DFT results

## layer of I adatoms on the Si-terminated (112) surface of tetragonal WSi₂, periodic surface cell of 1.24 square nanometres
rev-vdW-DF2 results
φ (coverage 0.8 nm⁻²): 4.84 eV
q_Bader per adsorbate (average, 0.8 nm⁻²): -0.46 e
φ (coverage 1.6 nm⁻²): 4.98 eV
q_Bader per adsorbate (average, 1.6 nm⁻²): -0.45 e
φ (coverage 3.2 nm⁻²): 5.20 eV
q_Bader per adsorbate (average, 3.2 nm⁻²): -0.43 e

## atomic P adlayer on Si-terminated hexagonal MoSi₂(101̄1), periodic surface cell of 1.07 square nanometres
rev-vdW-DF2 results
remark: the surface itself rearranges; at best metastable in rev-vdW-DF2; lies above a mixture of thinner and denser layers in rev-vdW-DF2
φ (coverage 15.9 nm⁻²): 4.65 eV
q_Bader per adsorbate (average, 15.9 nm⁻²): -0.33 e

## pristine Ru(0001), inhibitor layer of butyltrihydroxysilane (bound by Si(nBu)(OH)3 → SiC4H11O3* + ½ H2), surface cell area 1.57 nm², 0.6 molecules nm⁻²
r²SCAN+rVV10 results
electron work function: 4.59 eV

## acetylacetonate adsorbates on iridium (111), 1.03 nm² cell, acac: acetylacetonate
rev-vdW-DF2 results
φ (coverage 3.9 nm⁻²): 3.44 eV
q_Bader per adsorbate (average, 3.9 nm⁻²): -0.64 e

## rhodium aluminide [Pm3̄m, No. 221], unsupported Ø 1.55 nm nanowire with [111] axial orientation, made, 74 atoms per unit cell, composition Al₃₇Rh₃₇
RPBE on rescaled r²SCAN geometries results
remark: this method missed its lab check on elements' work functions
work function Φ: 4.49 eV

## pseudomorphic Rh film on Ag(110), 1 ML
r²SCAN+rVV10 results
WF: 4.60 eV
shortest distance between the first layer and substrate Ag atoms: 2.69 Å
average Bader charge of the first-layer atoms: -0.08 e
magnitude of the topmost atomic layer's Hirshfeld magnetic moment per atom (spin only): 1.12 μ_B
d-band center (εd) of the topmost layer relative to EF: -1.27 eV

## adlayer of Cp on Hf/N-terminated HfN(100), periodic surface cell of 1.54 square nanometres
rev-vdW-DF2 results
remark: the program warned about an electronic state
φ (coverage 3.2 nm⁻²): 3.84 eV
q_Bader per adsorbate (average, 3.2 nm⁻²): -0.64 e
φ (coverage 3.9 nm⁻²): 4.11 eV
q_Bader per adsorbate (average, 3.9 nm⁻²): -0.62 e
φ (coverage 4.5 nm⁻²): 4.33 eV
q_Bader per adsorbate (average, 4.5 nm⁻²): -0.61 e

## adlayer of dmap on Ni/Si-terminated NiSi(111), 1.54 nm² cell, dmap: 1-dimethylamino-2-propoxide
rev-vdW-DF2 results
φ (coverage 0.6 nm⁻²): 3.84 eV
q_Bader per adsorbate (average, 0.6 nm⁻²): -0.82 e
φ (coverage 1.3 nm⁻²): 3.06 eV
q_Bader per adsorbate (average, 1.3 nm⁻²): -0.85 e
φ (coverage 1.9 nm⁻²): 2.56 eV
q_Bader per adsorbate (average, 1.9 nm⁻²): -0.87 e

## niobium monoarsenide [I4₁md, No. 109], isolated 1.77 nm thick (001) slab, asymmetric slab of 12 atomic layers, ordered N adlayer (8.3 atoms/nm²) on the Nb-terminated top surface
PBEsol on rescaled r²SCAN geometries results
remark: this method missed its lab check on elements' work functions
mean work function φ (upper and lower surfaces): 5.86 eV

## aluminium [Fm3̄m, No. 225], isolated 1.15 nm thick (111) slab, thickness: 5 atomic layers, adsorbate: O (ordered, top side only), coverage: 7.3 atoms/nm²
r2SCAN results
remark: this method missed its lab check on elements' work functions
mean work function φ (upper and lower surfaces): 4.21 eV

## pseudomorphic Zn film on Os(0001), 2 ML thick
r²SCAN+rVV10 results
WF: 4.61 eV
shortest distance between the first layer and substrate Os atoms: 2.69 Å
average Bader charge of the first-layer atoms: 0.14 e
magnitude of the topmost atomic layer's Hirshfeld magnetic moment per atom (spin only): 0.00 μ_B

## pristine Cu(111), full inhibitor layer of 2,2,6,6-tetramethyl-3,5-heptanedione (enol) (bound by Hthd → C11H19O2* + ½ H2), surface cell area 1.48 nm², 1.3 molecules nm⁻²
r²SCAN+rVV10 results
electron work function: 3.30 eV

## layer of adsorbed PF₃ on β-Mo₂N(001) with mixed Mo/N termination, periodic surface cell of 1.08 square nanometres
rev-vdW-DF2 results
remark: a forced packing, past saturation
φ (coverage 6.5 nm⁻²): 4.91 eV
q_Bader per adsorbate (average, 6.5 nm⁻²): -0.19 e

## Ag [Fm-3m], free-standing 1.19 nm thick (111) film, 5 atomic layers
RPBE on rescaled r²SCAN geometries results
remark: this method missed its lab check on elements' work functions
work function Φ: 4.28 eV

## CH₃* adlayer on Si–Ti-terminated C54-TiSi₂(131) (cell axes a < b < c), periodic surface cell of 1.11 square nanometres
rev-vdW-DF2 results
remark: the surface itself rearranges
φ (coverage 10.0 nm⁻²): 3.95 eV
q_Bader per adsorbate (average, 10.0 nm⁻²): -0.63 e
φ (coverage 10.9 nm⁻²): 3.79 eV
q_Bader per adsorbate (average, 10.9 nm⁻²): -0.64 e

## CH₃O adlayer on the Si-terminated HfSi(210) surface (b < c < a), periodic surface cell of 1.07 square nanometres
rev-vdW-DF2 results
remark: the surface itself rearranges; at best metastable in rev-vdW-DF2; may be far too high, as forms that rebuild the surface were set aside
φ (coverage 12.2 nm⁻²): 2.71 eV
q_Bader per adsorbate (average, 12.2 nm⁻²): -0.71 e

## pseudomorphic Al on Ru(0001), 3 monolayers
r²SCAN+rVV10 results
WF: 4.05 eV
shortest distance between the first layer and substrate Ru atoms: 2.59 Å
magnitude of the topmost atomic layer's Hirshfeld magnetic moment per atom (spin only): 0.00 μ_B

## scandium trialuminide [Pm3̄m, No. 221], unsupported Ø 1.31 nm nanowire with [111] axial orientation, made, 56 atoms per unit cell, composition Al₄₂Sc₁₄
r2SCAN results
remark: this method missed its lab check on elements' work functions
work function Φ: 3.84 eV

## pseudomorphic Au film on monolayer WS₂, 1 ML
r²SCAN+rVV10 results
WF: 6.10 eV
shortest distance between the first layer and substrate S atoms: 2.78 Å
average Bader charge of the first-layer atoms: 0.00 e
magnitude of the topmost atomic layer's Hirshfeld magnetic moment per atom (spin only): 0.00 μ_B
d-band center (εd) of the topmost layer relative to EF: -2.47 eV

## pseudomorphic Ru on fcc Co(111), 1 monolayer
r²SCAN+rVV10 results
WF: 5.39 eV
shortest distance between the first layer and substrate Co atoms: 2.56 Å
average Bader charge of the first-layer atoms: -0.13 e
magnitude of the topmost atomic layer's Hirshfeld magnetic moment per atom (spin only): 0.01 μ_B
d-band center (εd) of the topmost layer relative to EF: -1.86 eV

## an adlayer of NH3 on Mo(110), 1.12 nm² cell
rev-vdW-DF2 results
φ (coverage 7.1 nm⁻²): 2.36 eV
q_Bader per adsorbate (average, 7.1 nm⁻²): -0.10 e

## pseudomorphic Pt film on Mg(0001), 3 ML thick
r²SCAN+rVV10 results
WF: 5.22 eV
shortest distance between the first layer and substrate Mg atoms: 2.67 Å
magnitude of the topmost atomic layer's Hirshfeld magnetic moment per atom (spin only): 0.00 μ_B
d-band center (εd) of the topmost layer relative to EF: -2.03 eV

## IrAl [Pm-3m], free-standing 1.85 nm diameter [100] nanowire, 60 atoms per repeat, as Al30Ir30
PBEsol on rescaled r²SCAN geometries results
remark: this method missed its lab check on elements' work functions
work function Φ: 4.48 eV

## adlayer of Cp on Al/Ni-terminated NiAl(110), periodic surface cell of 1.64 square nanometres
rev-vdW-DF2 results
remark: at best metastable in rev-vdW-DF2
φ (coverage 4.9 nm⁻²): 4.29 eV
q_Bader per adsorbate (average, 4.9 nm⁻²): -0.65 e

## pseudomorphic Pd on bare TaC(100), 1 monolayer
r²SCAN+rVV10 results
WF: 4.24 eV
shortest distance between the first layer and substrate C atoms: 1.99 Å
average Bader charge of the first-layer atoms: -0.20 e
magnitude of the topmost atomic layer's Hirshfeld magnetic moment per atom (spin only): 0.00 μ_B
d-band center (εd) of the topmost layer relative to EF: -2.23 eV

## NO adlayer on the Si-terminated Mo₅Si₃ (110) facet, periodic surface cell of 1.01 square nanometres
rev-vdW-DF2 results
φ (coverage 1.0 nm⁻²): 5.10 eV
q_Bader per adsorbate (average, 1.0 nm⁻²): -1.54 e
φ (coverage 4.0 nm⁻²): 5.68 eV
q_Bader per adsorbate (average, 4.0 nm⁻²): -1.13 e
φ (coverage 5.0 nm⁻²): 6.05 eV
q_Bader per adsorbate (average, 5.0 nm⁻²): -1.27 e

## cobalt monoaluminide [Pm3̄m, No. 221], unsupported Ø 0.66 nm nanowire with [110] axial orientation, made, 12 atoms per unit cell, composition Al₆Co₆
RPBE on rescaled PBEsol geometries results
remark: this method missed its lab check on elements' work functions
work function Φ: 4.21 eV

## titanium(III) nitride [Fm3̄m, No. 225], isolated 0.64 nm thick (100) slab, thickness: 3 atomic layers, adsorbate: Cl (ordered, top side only), coverage: 5.6 atoms/nm²
PBEsol on rescaled r²SCAN geometries results
remark: this method missed its lab check on elements' work functions
mean work function φ (upper and lower surfaces): 4.29 eV

## adlayer of NiCp on Ni(111), periodic surface cell of 0.85 square nanometres
rev-vdW-DF2 results
φ (coverage 1.2 nm⁻²): 4.56 eV
q_Bader per adsorbate (average, 1.2 nm⁻²): 0.16 e
φ (coverage 2.4 nm⁻²): 4.04 eV
q_Bader per adsorbate (average, 2.4 nm⁻²): -0.11 e
φ (coverage 3.5 nm⁻²): 3.80 eV
q_Bader per adsorbate (average, 3.5 nm⁻²): -0.22 e

## H adatom overlayer on Si/Ti-terminated Ti₅Si₃(0001), periodic surface cell of 1.44 square nanometres
rev-vdW-DF2 results
φ (coverage 2.1 nm⁻²): 4.51 eV
φ (coverage 4.2 nm⁻²): 4.53 eV
q_Bader per adsorbate (average, 4.2 nm⁻²): -0.64 e
φ (coverage 14.6 nm⁻²): 4.35 eV
q_Bader per adsorbate (average, 14.6 nm⁻²): -0.62 e
φ (coverage 23.6 nm⁻²): 4.70 eV

## initially bare W(110), after adsorbing 21.2 O per nm², 0.85 nm² cell
RPBE//r²SCAN+rVV10 results
remark: a rebuilt layer, which a real surface needn't reach; r2SCAN+rVV10 missed its lab check on level shifts; this coverage is unstable against its neighbours, or a lower structure was missed
WF: 5.83 eV
ΔΦ relative to the unmodified surface: 1.19 eV

## SiF adlayer on the Si-terminated Mo₃Si (110) facet, periodic surface cell of 1.35 square nanometres
rev-vdW-DF2 results
remark: at best metastable in rev-vdW-DF2
φ (coverage 12.6 nm⁻²): 6.45 eV
q_Bader per adsorbate (average, 12.6 nm⁻²): -0.02 e
φ (coverage 13.3 nm⁻²): 6.53 eV
q_Bader per adsorbate (average, 13.3 nm⁻²): -0.02 e